{"compound": "cubic Tl₂Ti₂O₇", "space_group": "Fd3̄m", "method": "r²SCAN", "net magnetic moment μ [Bohr magnetons per atom]": 0.00}
{"compound": "orthorhombic K₂MgS₂", "space_group": "Ibam", "method": "derived from HSE06, and from the study of self-trapping (r2SCAN, with the carrier's self-interaction removed), with any spin-orbit correction", "calculated separation of the self-trapped hole level from the CBM (any SOC correction included in the gap) [eV]": 2.81}
{"compound": "Bi13Te12Se4Cl8", "space_group": "R-3m", "method": "r2SCAN+rVV10", "rigidity modulus [GPa]": 13, "E [GPa]": 32}
{"compound": "triclinic Mg₂Hf₃Zr₂O₁₂", "space_group": "P1̄", "method": "r²SCAN", "net magnetic moment μ [Bohr magnetons per atom]": 0.00}